Computed values

| crystal | symmetry | system | functional | minimum N–S interatomic distance in charge state +1 [Å] | minimum N–S interatomic distance in charge state 0 [Å] | minimum N–S interatomic distance in charge state -1 [Å] |
|---|---|---|---|---|---|---|
| zinc-blende ZnS | F-43m | interstitial N | DD-RSH-CAM | 1.55 | 1.65 | 1.68 |